{"formula": "pristine AlN (10-10) facet", "case": "surface Al atom (bonded to H and 3 N; level with the adsorbate-free surface's top heavy atom) beside intact adsorbed SiHCl3, surface coverage 1.08 nm⁻²", "xc": "r²SCAN ΔSCF on r²SCAN+rVV10 geometries", "remark": "its lab check passed, but had no case like this; partly dissociated, with a bond stretched by over 18%; at best metastable, as a reacted form is lower", "core-level Al 2p3/2 binding-energy shift (relative to the substrate's own line) [eV]": 1.19, "initial-state part of the Al 2p3/2 shift (relative to the substrate's own line) [eV]": 1.13, "final-state (screening) part of the Al 2p3/2 shift (relative to the substrate's own line) [eV]": 0.06}
{"formula": "bare a-Al2O3 surface", "case": "surface Al atom (bonded to 3 O, and to N of the adsorbate; 0.2 Å below the adsorbate-free surface's top heavy atom) beside intact adsorbed HNMe2, surface coverage 0.90 nm⁻²", "xc": "r²SCAN ΔSCF on r²SCAN+rVV10 geometries", "remark": "one small patch, and a learned potential made the glass", "core-level Al 2p3/2 binding-energy shift (relative to the substrate's own line) [eV]": -0.87, "initial-state part of the Al 2p3/2 shift (relative to the substrate's own line) [eV]": -1.13, "final-state (screening) part of the Al 2p3/2 shift (relative to the substrate's own line) [eV]": 0.26}